DFT results

According to GGA-PBEsol, CrAg3Te4 (P-43m) has a density of states within about 0.4 eV of the Fermi energy of 0.494 states/eV per atom, a spin polarization P close to the Fermi level of 42.20 % and a maximum local spin moment of 1.847 μB.